Calculations on GdPb3 in Pm-3m, cubic with r2SCAN meta-GGA yield a compression modulus of 54 GPa.
With r2SCAN meta-GGA, we obtain for Er3Zr2Sn4 in P21/c (no spin) (remark: 4f levels left out) a calculated band-gap energy of 0.00 eV.
Calculations on Sc5Pt2Sb in I4/mcm, tetragonal with DFT (PBEsol) yield an average energy of a set of vacancies of 1.57 eV.
Calculations on Sc2ZrN3 in I4/mmm, tetragonal with r2SCAN meta-GGA yield a density of 5.33 g/cm3, an energy relative to competing phases of 2 meV atom⁻¹, a cohesive energy per atom of 6.83 eV per atom and a D(EF) of 0.18 per eV per atom.
Calculations on the (11-20) surface plane of MgHfO3 in R-3, rhombohedral with band alignment in G0W0 (on r2SCAN's bands) yield a G0W0 ionization potential of 9.30 eV and a G0W0 electron affinity of 1.68 eV.
With HSE06+D3, we obtain for HfSe2I2 in C2/m, monoclinic a formation energy per atom of -0.97 eV per atom.
Calculations on the (10-10) surface plane of Hf9W4Ni in P63/mmc, hexagonal with the study of adsorption in HSE06 (starting from r2SCAN's structures) yield an E_ads(H) from HSE06 of -1.22 eV.
With DFT (PBEsol), we obtain for Sc3AsTe2 in R-3m, rhombohedral a modulus of elasticity in shear of 46 GPa and an E-modulus of 115 GPa.
Calculations on ordered CuIn0.875Al0.125SeS in C2, monoclinic with HSEsol yield a cell volume per atom of 22.0 Å³ per atom.
Calculations on Li16Tl15Zn16AuS32 in P1, triclinic with r2SCANh yield a cell volume per atom of 21.1 Å³ per atom.
With r2SCAN meta-GGA, we obtain for Li4UO5 in I4/m, tetragonal a density of 5.78 g/cm3, an energy relative to competing phases of -21 meV atom⁻¹ and a cohesive energy per atom of 5.31 eV per atom.
Calculations on La3RhO6 in R-3 with HSE06 hybrid DFT yield a calculated band-gap energy of 3.46 eV.
With r2SCAN+rVV10, we obtain for CaCrTeO6 in P-31c, trigonal a density of 4.71 g/cm3, an energy relative to competing phases of 17 meV atom⁻¹ and a cohesive energy per atom of 4.94 eV per atom.
Calculations on silver substituting for magnesium (Ag(Mg)) in ordered Mg0.5Hg0.5Se0.5S0.5 in R3m, rhombohedral with a hydrogen-like model (on r2SCAN+rVV10's band mass) (remark: a hydrogen-like estimate) yield an acceptor ionization energy of 0.06 eV and a deepest defect level measured from the nearest band edge of 0.06 eV.
Calculations on a palladium interstitial defect (Pd(i)) in Ba2SiTe4 in P21/m, monoclinic with the study of a defect in DD-RSH-CAM (with r2SCAN+rVV10's lattice and size correction) yield a depth of the defect donor level below the conduction band edge (DD-RSH-CAM functional) of 1.87 eV and a distance of the deepest charge transition level from the closer band edge, calculated with DD-RSH-CAM of 0.29 eV.
With rev-vdW-DF2, we obtain for NaZr3Te6 in P-31m, trigonal a cell volume per atom of 31.4 Å³ per atom.